Calculated properties

We ran AM05 on L12 MnPt₃ (Pm3̄m) (spins up-up-down-down) (remark: doubtful) and found that its E − E(FM start) is 12.50 meV per Mn atom.

We ran DFT-PBEsol on zirconium ruthenium aluminum carbide (Zr₄RuAlC₂) (P6̄m2) and found that its average DOS within approximately ±0.2 eV of the Fermi level is 0.598 states/eV per atom.

When K2NaZrOF5 (I4mm) is calculated with SCAN+rVV10, the calculated minimum direct energy gap is 5.622 eV.

We ran optPBE-vdW on InSnTe (R-3m) and found that its formation enthalpy is -0.21 eV atom⁻¹.

We ran DFT-r2SCAN on barium zinc sulfide (Ba₃ZnS₄) (R3̄c) and found that its atomic volume is 29.3 A^3/atom.

We ran DFT-HSE06 on V2ClI5 (Amm2) and found that its highest spin magnetic moment among all atomic sites is 1.995 μB.

We ran DFT-HSE06 on CdScAu (P-62m) and found that its average DOS within approximately ±0.2 eV of the Fermi level is 0.579 states/eV per atom.

We ran DFT-r2SCAN on Ba2SiO2S2 (P21/m) and found that its average nearest-neighbor distance at the 2-coordinate Si site is 1.633 Å.